DFT results

Compound  System  Functional  Remark  Result
CpH adsorbed on bare NiSi(010), in the setting Pnma, whose b is the shortest axis  not dissociated, surface concentration 0.89E14 cm-2  r2SCAN+rVV10  not checked against measurements; the thin slab distorts; the surface is metastable, as it has a lower form  adsorption energy (negative if bound) -2.65 eV
OH⁻-induced splitting of Ga(OH)2(H2O)-NH2 (GaN model cluster) at its Ga–N bond under aqueous conditions  explicit solvation by 3 extra waters, 1 molar etchant, hydrolytic mechanism  r2SCAN-D4/SMD//B3LYP-D4  this method missed its lab check; the metal has fewer neighbors than in many solids, so may react far more easily than its film; the metal may hold too few waters; ωB97M-V's barriers on metals are below measured ones  Gibbs energy barrier at 25 °C (largest rise from the reactants or any minimum reached first) 8.5 kJ/mol; log10 of the Eyring rate per bond in s⁻¹ (25 °C, 1 mol/L of etchant) 11.3
alpha-quartz silica  F-B pair (F_O–B_Si), charge 0, atom: B with 3 O at 1.36 to 1.37 Å, part of the defect  r2SCAN ΔSCF  such values missed their lab check, which had only other elements  core-level B 1s binding-energy shift (relative to B on Si's site at charge -1) 1.52 eV; initial-state part of the B 1s shift (relative to B on Si's site at charge -1) 1.45 eV; final-state (screening) part of the B 1s shift (relative to B on Si's site at charge -1) 0.07 eV
hydroxylated m-ZrO2(-111) with 4.5 bridging OH groups per nm²  reaction O-H* + O-Hf(NEtMe)3* → (O)2Hf(NEtMe)2* + HNEtMe (later ligand exchange; following O-H* + Hf(NEtMe)4 → O-Hf(NEtMe)3* + HNEtMe; the grafted Hf is bonded to two O of the surface), lateral cell area of 1.33 nm²  rev-vdW-DF2//r2SCAN+rVV10  r2SCAN+rVV10 missed its lab check on barriers; other bonds change too  overall barrier (largest rise from any state to a later one, desorption included) 1.21 eV
alpha-germanium  divacancy (Va_Ge–Va_Ge), at the measured lattice, charge -2, spin 1, about C2h symmetry, nucleus: Ge with 4 Ge at 2.45 to 2.49 Å, 4.41 Å from the atom with the most spin, mean of 2 alike  r2SCAN on HSE06 geometries  the ground state is unsure; probably depends on the cell's size  net spin on the atom (in its Voronoi cell) 0.013 electrons
wurtzite-type AlN with lutetium substituted on 8.33% of the cation sites  (0001) film, -1% biaxial strain, one Al44Lu4N48 SQS  r²SCAN  the same calculation in r2SCAN+rVV10 missed its lab check  electromechanical coupling kt² 6.4 %
elementary step WCl5* + H* → WCl4* + HCl* on W(110)  -  r2SCAN+rVV10//rev-vdW-DF2  this method puts whole depositions too far uphill  reaction energy (each species adsorbed separately) 1.68 eV
Al2SiO5 (amorphous)  one H2 molecule, TS geometry, bottleneck site of one supercell, within a ring formed by 3 Al, 3 Si and 6 O atoms, centred 1.82 Å from the closest atom of the undistorted network, shortest contact H···O = 2.24 Å  r2SCAN+rVV10  a learned potential made the glass; bonds of the glass change  Bader charge of the molecule -0.01 e; bond length in the molecule 0.737 Å; largest displacement of an atom of the glass 0.49 Å; strain energy of the glass 0.41 eV
scission of a ring bond in cyclo[CCH(O)CH2CH2CCHCHCH]*, yielding CCHCHCHCCH2CH2CHO*, on Rh(111)  -  RPBE//rev-vdW-DF2  not checked against measurements  reaction energy (each species adsorbed separately) -0.02 eV
gas-phase addition pathway from MoO2I2 + HI to MoO(OH)I3  -  r2SCAN-D4//ωB97X-D3(BJ)  not checked against measurements; part of the path wasn't followed, so the barrier may be higher  activation enthalpy at 298 K (from separated reactants, singlet path) 41.1 kJ/mol
monoclinic gallium oxide  N interstitial (N_i), charge +2, spin 1/2, about C1 symmetry, nucleus: O with 1 N at 1.35 Å and 2 Ga at 2.00 to 2.21 Å, 1.35 Å from the atom with the most spin  DD-PBE0 on HSE06 geometries  -  isotropic ¹⁷O hyperfine coupling a -21.1 MHz; axial ¹⁷O hyperfine coupling b (A∥ = a + 2b) -26.1 MHz; quadrupole coupling eQVzz/h of ¹⁷O -12.2 MHz; net spin on the atom (in its Voronoi cell) 0.137 electrons
the reaction SiFI2* → SiI2* + F* on Ru/Si-terminated CsCl-type RuSi(110)  -  rev-vdW-DF2  this method missed its lab check  activation barrier from the adsorbed reactant 1.35 eV